Calculated properties

C4H12AuN2O6 (C2/c, No. 15) by vdW-DF-cx -> DOS near E_F (about ±0.4 eV) 0.111 states/eV per atom